crystal  system  method  remark  result
Σ7 (21-30)[0001] symmetric tilt grain boundary in hcp Re  -  PBEsol  not checked against measurements; the work of separation may be too high; may not be converged; the cut leaves faces that lie above the crystal's plain ones  work of separation (W_sep) 5.84 J/m²
the Σ19 (331)[1-10] symmetric tilt grain boundary in bcc W  -  r2SCAN  not checked against measurements  work of separation (W_sep) 4.85 J/m²
the bcc Mo(110) / 2.6 O atoms per nm² / fcc Cu(111) junction  listed from the bottom up, matched at 11:14 surface cells, strained by up to 1.7%, each crystal's close-packed rows turned from the last one's by 4°  PBEsol  the same calculation in r2SCAN missed its lab check; an idealized interface; the parted faces rebuild  interface-stack work of separation, weakest plane 3.03 J/m²
boundary between matrix and twin for (212) twinning in C11b-phase WSi2  -  RPBE  not checked against measurements  work of separation (W_sep) 2.64 J/m²
Al-terminated theta-CuAl2(110) joined to Al2-terminated theta-CuAl2(110) through 8.2 × 10¹⁴ atoms cm⁻² of boron  bottom-to-top order, close-packed directions parallel  r2SCAN  this method missed its lab check; an idealized interface; the parted faces rebuild; a lower structure may exist  interface-stack work of separation, weakest plane 2.21 J/m²
Σ57 (871)[-111] symmetric tilt grain boundary in fcc Cu  -  RPBE  not checked against measurements; a lower structure may exist; the work of separation may be too high; may not be converged; may depend on the cell's size  work of separation (W_sep) 2.20 J/m²
Σ9 (111)/(-1-15)[1-10] asymmetric tilt grain boundary in bcc Mo  -  PBEsol  not checked against measurements  work of separation (W_sep) 4.63 J/m²
(22-49)/(22-49) symmetric tilt interface with common [1-100] axis between two grains of hcp Ru  -  RPBE  not checked against measurements  work of separation (W_sep) 3.95 J/m²
the (21-31) twin boundary in WC-type TaN  -  PBEsol  not checked against measurements  work of separation (W_sep) 4.00 J/m²
Σ5 (310)[001] symmetric tilt grain boundary in diamond-cubic Ge  -  PBEsol  not checked against measurements  work of separation (W_sep) 1.86 J/m²
rock-salt MgO Σ17 (530)[001] symmetric tilt grain boundary  -  r2SCAN  not checked against measurements; a lower structure may exist  work of separation (W_sep) 1.43 J/m²
Σ51 (117)[1-10] symmetric tilt grain boundary in diamond-cubic C  -  PBEsol  not checked against measurements; a lower structure may exist; may not be converged  work of separation (W_sep) 7.36 J/m²
[1-10] asymmetric tilt boundary Σ9 (552)/(-1-12) in fcc-Al  -  PBEsol  not checked against measurements  work of separation (W_sep) 1.72 J/m²
Σ25 (430)[001] symmetric tilt grain boundary in fluorite NiSi2  -  PBEsol  not checked against measurements; the work of separation may be too high; may not be converged; the cut leaves faces that lie above the crystal's plain ones; may depend on the cell's size  work of separation (W_sep) 2.09 J/m²
rutile TiO2 STGB with boundary plane (101) and tilt axis [010]  -  r2SCAN  not checked against measurements; may depend on the cell's size; a lower structure may exist  work of separation (W_sep) 2.47 J/m²
the Rh2Si-terminated MnP-type RhSi(101) / 7.7 Cl atoms per nm² / Rh2Si-terminated MnP-type RhSi(101) junction  listed from the bottom up, close-packed rows parallel, the two leads twinned  r2SCAN  this method missed its lab check; an idealized interface; the parted faces rebuild  interface-stack work of separation, weakest plane 0.50 J/m²
interface between two C11b MoSi2(110) slabs with an interlayer of 11.3 C atoms per nm²  bottom-to-top order, close-packed directions parallel  r2SCAN  this method missed its lab check; an idealized interface; the parted faces rebuild; a lower structure may exist  interface-stack work of separation, weakest plane 2.66 J/m²
the (11-21)[1-100] symmetric tilt grain boundary in hcp Hf  -  PBEsol  not checked against measurements  work of separation (W_sep) 3.87 J/m²
fcc Ag Σ17 [001](530) symmetric tilt GB  -  r2SCAN  not checked against measurements  work of separation (W_sep) 1.68 J/m²
Σ3 (11-1)/(-1-15)[1-10] ATGB of CsCl-type RhAl  -  PBEsol  not checked against measurements  work of separation (W_sep) 4.16 J/m²
Σ5 (110)/(7-10)[001] asymmetric tilt grain boundary in bcc Nb  -  PBEsol  not checked against measurements; the work of separation may be too high; may not be converged; may depend on the cell's size  work of separation (W_sep) 3.62 J/m²
(552)[1-10] STGB in β-Sn  -  r2SCAN  not checked against measurements; r2SCAN puts another bulk phase lower; the work of separation may be too high; may depend on the cell's size; the boundary is a wide layer  work of separation (W_sep) 0.82 J/m²
Σ3 (111)[1-10] symmetric tilt grain boundary in rock-salt TiN  -  RPBE  not checked against measurements  work of separation (W_sep) 5.56 J/m²
Σ3 [1-10] (55-1)/(117) ATGB in rocksalt ZrN  -  PBEsol  not checked against measurements; a lower structure may exist; the cut leaves faces that lie above the crystal's plain ones  work of separation (W_sep) 3.76 J/m²